Simulation summary

crystal & space group & system & method & remark & result \\
\hline
monoclinic zirconium oxide & - & H interstitial paired with the H interstitial, charge -1, spin 1/2, about C1 symmetry, nucleus: H with 2 Zr at 1.92 to 2.07 Å and 2 O at 2.17 Å, part of the defect, 3.63 Å from the atom with the most spin & HSE06 & this charge is never the stable one & ¹H HFC A_xx (principal value of smallest magnitude) 1.04 MHz; ¹H principal hyperfine coupling constant (intermediate in magnitude) -1.79 MHz; largest-magnitude eigenvalue of A(¹H) -2.34 MHz \\
the aqueous reaction H3PO4 + Si(OH)(SiH3)3 → Si(OH)(SiH3)2(OP(O)(OH)2) + SiH4 & - & undissociated molecules at 1 mol/L in pure water, no explicit solvent & PBE0-D3(BJ)/SMD//B3LYP-D4 & checked against only a few measurements & Δ_rG(25 °C) -74.3 kJ/mol \\
loss of one H atom from adsorbed CH3CH(CH2)OH to the Ni(111) surface, leaving CH3C(CH2)OH* and H* & - & - & optB88-vdW//rev-vdW-DF2 & not checked against measurements & ΔE of reaction with adsorbates at infinite separation -0.25 eV \\
COH(ads) on Pt(111) & - & - & rev-vdW-DF2 & this method missed its lab check & formation energy (gas-phase references: CH4, H2O, H2) 0.85 eV \\
InGaZnO4 (indium gallium zinc oxide) & P2/m & substitutional Li impurity at the Zn site paired with a substitutional Li impurity at the Zn site, cation-ordered structure, lowest-energy configuration for each charge state & r2SCAN & the supercell may bias an open shell's anisotropy; not checked against measurements & lowest principal value of the elastic dipole tensor for q = -1, E_F = E_VBM (positive = expansive) -7.3 eV; P_2 (principal elastic dipole components ordered P_1 ≤ P_2 ≤ P_3, positive = expansive), q = -1, E_F = E_VBM -3.7 eV; maximum eigenvalue of the elastic dipole tensor P_ij for q = -1 and E_F = E_VBM (positive = expansive) -2.9 eV \\
Si3N4/GaN stack with interfaces on the polar GaN faces & - & N atom (bonded to 1 H at 1.03 Å, 2 Si at 1.83 to 1.88 Å and 1 Ga at 1.99 Å; 3.0 Å from the defect's centre; 1.0 Å into the amorphous Si3N4 from the interface at the Ga face (0001) of GaN) at an N vacancy (charge -1; 3.7 Å into the amorphous Si3N4 from the interface at the Ga face (0001) of GaN) in a stack & HSE06 ΔSCF & atoms' shifts narrowly missed their lab check; one small model of the interface; includes a wider rearrangement of the stack; atoms move off their sites & N 1s core-level shift relative to the same atom in the defect-free structure -0.55 eV \\
electron-impact cracking of SnF(NH2)2 gas to Sn(NH2)2⁺ + F + 2e⁻ & - & - & B2GP-PLYP-D3(BJ)//ωB97X-D3(BJ) & not checked against measurements & thermodynamic energy threshold E_thr at 0 K 11.50 eV \\
GaSb & F-43m & interstitial Na at the antiphase boundary on (110), charge +1 & r2SCAN (VASP) & not checked against measurements & defect–fault interaction energy at the energetically preferred fault site, negative if attractive 0.053 eV; ΔE_seg (most favorable site near the fault, negative = segregation favored) -0.048 eV \\
native cobalt oxide, modelled as wurtzite CoO(0001) with 5.7 bridging OH/nm² & - & reaction O-H* + HfCp(OMe)3 → O-Hf(C5H5)(OMe)2* + MeOH (HfCp(OMe)3 = (cyclopentadienyl)trimethoxohafnium), A = 1.40 nm² per cell & optB88-vdW//r2SCAN+rVV10 & r2SCAN+rVV10 missed its lab check on barriers; this method nearly closes the oxide's gap & E_TS − E(separated reactants) -1.69 eV \\
AlSb & F-43m & Si on Al's site at the intrinsic stacking fault on (111), charge +1 & HSE06 on r2SCAN geometries (VASP) & not checked against measurements; uncertain by about 0.005 eV from the potential step across the fault & dopant segregation energy at the site closest to the fault plane, taken from the side of the polar fault with the lower dopant energy, negative values meaning segregation is favored 0.011 eV; dopant segregation energy at the most favorable site near the fault, taken from the side of the polar fault with the lower dopant energy, negative values meaning segregation is favored 0.000 eV \\
SiI3OC(CH3)(CHC(CH3)(O))* → acac* + SiI3* on the Si-terminated CoSi2(111) surface & - & acac: acetylacetonate & RPBE//rev-vdW-DF2 & only an estimate, as no saddle converged & saddle-point energy with respect to the gaseous reactant 1.55 eV \\
gaseous NiOCl⁻ & - & triplet, anion of: chlorooxonickel & B2GP-PLYP-D3(BJ)//ωB97X-D3(BJ) & the singlet is spin-contaminated, so the true gap is probably about twice this & ΔE_elec(singlet − triplet) 0.46 eV \\
Pca21-phase Hf0.5Zr0.5O2 doped with 12.5% Gd and 6.25% Ce (cation-site basis) and containing 3.12% compensating O vacancies (O-site basis) & - & no applied stress, random alloy modelled by one Hf13Zr13Gd4Ce2O62 SQS, single-domain, axis convention: 1 the longest axis, 3 parallel to P on the fluorite-referenced branch & r2SCAN & not checked against measurements; the polar phase is strongly distorted; a more distorted form of the stress-free polar phase is lower & elastic stiffness constant C44 69 GPa; elastic stiffness constant C55 51 GPa; elastic stiffness constant C66 69 GPa \\
gaseous ReF4⁺ & - & triplet, cation of: rhenium tetrafluoride & PBE0-D3(BJ)//ωB97X-D3(BJ) & the singlet is spin-contaminated, so the true gap is probably about twice this & ΔE_elec(singlet − triplet) 0.34 eV \\
coincidence interface of tetragonal WSi2(110) with Ta-terminated WC-type TaN(0001) & - & 4:9 lattice match, 0.2° rotation, strains of 3.1% and 2.3% in TaN & RPBE & the same calculation in r2SCAN missed its lab check; an idealized interface & interfacial adhesion energy 4.17 J/m^2 \\
substrate-free Hf0.5Zr0.5O2 film 16 cation layers thick, cut parallel to the (-101) plane of the monoclinic P21/c crystal & - & Hf and Zr alternating from plane to plane, clean and uncapped & r2SCAN+rVV10 & not checked against measurements & γ_surf (mean of both faces) 1.75 J/m^2; excess energy over the monoclinic bulk crystal (space group P21/c) 238.4 meV per cation; size of the vacuum-level shift from one face to the other 0.00 eV \\
BH2N(CH3)2 adsorbed on W(110) & - & - & rev-vdW-DF2 & this method missed its lab check & binding energy to the surface (negative if bound) -2.74 eV; energy of formation from BH3(g), NH3(g), CH4(g) and H2(g) -2.52 eV \\
the reaction N2H4* → NH2NH* + H* on Ru(0001) precovered with 1.3 (EtCp) per nm² & - & 1.59 nm² cell & harmonic transition-state theory on rev-vdW-DF2 & this method missed its lab check on clean surfaces' barriers & lg(k_fwd/s⁻¹) at 200 °C 6.1; lg(k_fwd/s⁻¹) at 300 °C 7.4; lg(k_fwd/s⁻¹) at 400 °C 8.3; log10(k_rev/s⁻¹) at 300 °C, per site at unit coverages 0.4 \\
gaseous Ta(SH)⁻ & - & quartet, anion of: (sulfanyl)tantalum & PBE0-D3(BJ)//ωB97X-D3(BJ) & the doublet is spin-contaminated, so the true gap may differ much & electronic energy of the S = 1/2 state relative to the S = 3/2 state 0.51 eV \\
gaseous SeO2Cl2⁻ & - & doublet, anion of: dichlorodioxoselenium & ωB97X-D3(BJ) & - & distance from the selenium centre to a ligand oxygen atom 1.607 Å; distance from the selenium centre to a ligand chlorine atom 2.427 Å; Cl–Se–Cl angle 124 deg; θ(Cl–Se–O) 105 deg; O–Se–O angle 114 deg \\
initially unpassivated TiN(100) with oxygen adsorbed to an areal density of 16.8 atoms/nm² & - & surface area of 0.71 nm² per cell & r2SCAN+rVV10 & a rebuilt layer, which a real surface needn't reach; the slab may be too thin & E_vac − E_F 4.55 eV; work function change relative to the unmodified surface 1.75 eV \\
amorphous SiO2 with 4.1 OH per nm² & - & reaction O-[C3H9Si]* + MoF6 → O-MoF5* + [C3H9Si]F at a full inhibitor layer of (dimethylamino)trimethylsilane (bound by SiMe3(NMe2) + H* → SiC3H9* + C2H7N; 2.8 per nm²), less one molecule per cell,, 1.45 nm² cell & rev-vdW-DF2//r2SCAN+rVV10 & not checked against measurements; an unconfirmed saddle; one patch of a glass that a learned potential made; the slab has a lower form & E_TS − E(separated reactants) 1.39 eV; barrier height measured from the adsorbed state 1.71 eV \\
amorphous In-Ga-Zn-O (In:Ga:Zn = 3:1:1) & - & Zn atom (bonded to 4 O at 1.99 to 2.06 Å), pristine, quenched model 2 & LAK on r2SCAN geometries & such values missed their lab check; a learned potential made the glass & C_Q (e²qQ/h) of ⁶⁷Zn 21.8 MHz \\
the reaction (CH3)2NNH2* → CH3N(CH2)NH2* + H* on Ir(111) & - & - & optB88-vdW//rev-vdW-DF2 & the same calculation in rev-vdW-DF2 missed its lab check & activation barrier relative to the adsorbed reactant 0.80 eV; saddle-point energy with respect to the gaseous reactant -1.03 eV \\